Calculated properties

## molybdenum silicide (Mo3Si) [Pm-3n, no. 223], Cr3Si structure, sheared on the (011) plane in the [100] direction, all other stresses zero
PBEsol results
remark: not checked against measurements; in r2SCAN an instability sets in before the peak
critical engineering shear strain at the stress peak: 28 %